- Cu self-diffusion along the Σ5 (001) twist grain boundary in fcc Cu: RPBE (remark: the same calculation in r2SCAN missed its lab check) activation energy including any defect formation (along [310]) 0.68 eV, activation energy including any defect formation (along [-130]) 0.70 eV, activation energy in the easiest direction minus the bulk's -1.01 eV